First-principles data

When Ir5Co [P4/mmm] is calculated with optPBE-vdW, the volume is 14.1 Å³/atom.